| formula | symmetry | case | method | result |
|---|---|---|---|---|
| zinc carbodiimide | I4̄2d, no. 122 | interstitial N (Nᵢ) | r2SCAN with HSE06 band edges | transition level above valence band (+1/-1) 2.44 eV; transition level below conduction band (+1/-1) 2.46 eV; transition level above valence band (-1/-3) 3.47 eV; transition level below conduction band (-1/-3) 1.43 eV |
| Ba₇Al₁₃ | P3̄m1, no. 164 | (101̄0) facet, terminated by Ba₃Al over 2 Al | r2SCAN | work function 2.1 eV |